Simulation summary

α-Ga2O3 in R-3c, no. 167; GGA-PBE; theoretical electronic band gap: 2.40 eV; vs experiment: band gap = 5.1 eV (α, corundum)
InAlO3 in R32, no. 155, under uniaxial strain of +2.25% in the [0001] direction, other dimensions fixed; GGA-PBEsol; theoretical Eg (direct): 2.643 eV